Simulation summary

## Bi$_2$GaIn in P3m1, No. 156
PBE+D3 results
remark: doubtful
density of states N(E) averaged over approximately E$_F$ ± 0.2 eV: 0.093 states/eV per atom

## Ge$_2$Si$_5$ in Imm2, No. 44, phosphorus substitutional on germanium (site 4 of 4), 1 in 8
MS2 results
computed largest spacing between adjacent energy levels near the Fermi level: 0.484 eV
computed HOMO-LUMO gap: 0.000 eV

## AlBSbAs in Pm, No. 6
PBEsol results
E$_{form}$: 0.20 eV atom⁻¹

## TiSrBaO$_4$ in I4mm, No. 107, (100) face, 9.8 Å film
r2SCAN results
electron affinity χ: 1.82 eV